DFT results

| Compound | Space group | System | Theory | Remark | Result | expt. |
|---|---|---|---|---|---|---|
| Pb3SSeTe | P3m1 | - | r²SCAN | - | lattice constant a 8.808 Å; lattice constant c 10.78 Å | - |
| W2Mo2S7Se | Cm | Sb substituting for S (site 4 of 7), 1 in 14 | GGA-PBE | doubtful: it includes the strain energy of another functional's geometry | substitution energy 2.74 eV | - |
| Ga2TeSe | P63mc | two-dimensional crystal, 3L | PBE+D3(BJ) | doubtful | electron affinity 3.85 eV | - |
| Cd3S2Se | Cm | neutral Se vacancy (site 2 of 2), 36-atom cell, from the pure elements | r²SCAN | doubtful: it includes the strain energy of another functional's geometry | formation energy 2.59 eV | - |
| Sr2ZrRuO6 | I4/m | - | revPBE | - | magnetic moment 0.20 μB/atom | - |
| HfTaSi | Fmmm | (110) slab, slab thickness = 8.9 Å | WC | doubtful: it includes the strain energy of another functional's geometry | surface energy 2.68 J/m2 | - |
| Pb5S3Se2 | R-3m | - | GGA-PBE | doubtful: the gap is so narrow that the bands may be crossed or inverted | calculated smallest direct gap 0.137 eV | - |
| rock-salt BaS | Fm-3m | - | GGA-PBE | - | calculated widest gap near the Fermi level 2.241 eV; calculated gap between filled and empty levels 2.241 eV | band gap = 3.8 eV (rock salt, indirect) |
| Cu2GaAlO4 | P-3m1 | Sn substitutional on Al (SnAl), biaxial ε_∥ = -1.2% on (0001), doping level 1/4 | GGA-PBEsol | - | lattice constant a 2.877 Å; lattice constant c 11.66 Å; mean distance from the doped site to its 6 nearest neighbours 2.059 Å; change in volume per atom 2.090 % | - |
| IrCoSi2 | - | slab cut parallel to the (001) plane, approximately 9 Å thick, with Pt on the outermost Ir sites | GGA-PBE | - | mean distance to the nearest neighbour 2.369 Å; height between the outermost atoms 7.631 Å; distance from a replaced site to the nearest atom of the rest of the film 2.397 Å | - |
| PbSn4Se5 | I4/mmm | (110) slab, slab thickness = 9.0 Å | GGA-PBEsol | - | ionization potential 4.07 eV | - |
| GeSiO4 | P21 | - | SevenNet-0+D3(BJ) (machine-learned potential) | - | formation energy -2.27 eV/atom | - |
| GaAl2NAs2 | Imm2 | neutral Ga vacancy (VGa), 30-atom cell, chemical potentials of the pure elements | SCAN | doubtful: it includes the strain energy of another functional's geometry | formation energy 2.82 eV | - |
| Hf6ZrC7 | R-3m | - | r²SCAN+rVV10 | doubtful: it includes the strain energy of another functional's geometry | formation energy -1.17 eV/atom | - |
| Sn3Ge2Si | P3m1 | Al substitutional on Sn (AlSn) (next to 3 Ge and 1 Sn), 1 of 12 replaced | vdW-DF-cx | - | density of states within about 0.4 eV of the Fermi level 0.140 states/eV per atom | - |
| Ta2BP | - | slab cut parallel to the (11-20) plane, film thickness ~8 Å, plane indexed on the ordered lattice | WC | - | calculated band gap 0.00 eV | - |
| NiMn | P4/mmm | Hg substitutional on Ni (HgNi), 1 of 18 replaced | GGA-PBEsol | - | density of states within about 0.4 eV of the Fermi level 0.856 states/eV per atom; net spin moment of the cell 0.000 μB; largest spin moment on one atom 3.105 μB | - |
| TaSiC2 | P3m1 | B substitutional on Si (BSi), 11.1% B-doped | GGA-PBEsol | - | lattice constant a 3.187 Å; lattice constant c 5.448 Å; mean distance from the doped site to its 4 nearest neighbours 1.767 Å; change in volume per atom -1.734 % | - |
| Ta3Ti | Fm-3m | (110) slab, slab thickness = 4.7 Å | GGA-PBE | - | surface energy 2.15 J/m2 | - |
| zinc-blende AlP | F-43m | - | B3LYP | - | calculated widest gap near the Fermi level 3.056 eV; calculated gap between filled and empty levels 3.056 eV | band gap = 2.5 eV (300 K) |
| PtSeTe | P3m1 | two-dimensional crystal, 1 ML | r²SCAN+D3(BJ)-ATM | doubtful | ionization potential 4.97 eV | - |
| Sn2CGe | R3m | (11-20) surface, 7.8 Å film | GGA-PBEsol | - | mean distance to the nearest neighbour 2.276 Å; distance between the film's outermost nuclei 7.342 Å; shortest distance between two atoms 2.116 Å | - |
| Zr2Mo2C3Si | P63mc | Sc substitutional on Zr (ScZr) (6-fold site), 25% Sc-doped | GGA-PBE | - | density of states within about 0.4 eV of the Fermi level 0.401 states/eV per atom | - |
| Cd2AuAg | Fm-3m | Zn substitutional on Au (ZnAu), 25% Zn-doped | RPBE | - | density of states within about 0.4 eV of the Fermi level 0.273 states/eV per atom | - |